Task: estimate the DFT (r2SCAN) result for a Ga atom (neighbours O at 1.84, 1.85 and 1.87 Å; H at 1.59 Å; nearest metal Zn at 2.69 Å; 1.59 Å from the defect) at an O vacancy holding two H (charge 0; as two H on metals; the missing O was bonded to 1 In, 1 Ga and 1 Zn; nearest metals Ga at 1.9 Å, Zn at 2.3 Å, In at 2.5 Å, Ga at 2.8 Å and Ga at 3.1 Å) in am-InGaZnO4 (remark: not checked against measurements; a learned potential made the glass; includes a lasting rearrangement of the glass; with the core hole its sign may differ).
Answer: Ga 1s binding energy shift in the initial-state approximation, relative to the Ga mean in the pristine film 0.04 eV and Ga 1s binding energy shift in the initial-state approximation, relative to the same atom without the defect 0.21 eV